{"compound": "BaPtGaSn₂", "space_group": "Imm2", "method": "r²SCAN", "lowest optical phonon at the zone centre (negative if imaginary) [cm⁻¹]": 35.62}
{"compound": "MgHfO3", "space_group": "R3c", "method": "PBEsol", "lowest optical phonon at the zone centre (negative if imaginary) [cm⁻¹]": 155.4, "mean lattice thermal conductivity at 300 K [W/(m K)]": 11.08, "lattice thermal conductivity across the c axis at 300 K [W/(m K)]": 10.48, "mean lattice thermal conductivity at 300 K with a single isotope of each element [W/(m K)]": 11.16}
{"compound": "Rh₃AsP", "space_group": "I2₁2₁2₁", "system": "+2.4% equibiaxial strain in (100), other strain components zero", "method": "PET-OMat-S (machine-learned potential)", "lowest optical phonon at the zone centre (negative if imaginary) [cm⁻¹]": -41.82}
{"compound": "TiNi₅", "space_group": "Cmmm", "system": "-3% uniaxial deformation along [001], cell otherwise fixed", "method": "MACE-MPA-0 (machine-learned potential)", "lowest optical phonon at the zone centre (negative if imaginary) [cm⁻¹]": 151.7}
{"compound": "CaTe", "space_group": "P6₃/mmc", "method": "HISS", "lowest optical phonon at the zone centre (negative if imaginary) [cm⁻¹]": 84.47}
{"compound": "ZnGa₂SnAs₄", "space_group": "I4̄2m", "method": "r²SCAN", "lowest optical phonon at the zone centre (negative if imaginary) [cm⁻¹]": 73.44}
{"compound": "Sc₂GeS₄", "space_group": "C2/m", "method": "PET-MAD-S 1.6 (machine-learned potential)", "lowest optical phonon at the zone centre (negative if imaginary) [cm⁻¹]": 35.73}
{"compound": "Ti3AlC", "space_group": "Pm-3m", "system": "+0.75% uniaxial strain along [110]", "method": "PBEsol", "lowest optical phonon at the zone centre (negative if imaginary) [cm⁻¹]": 224.5}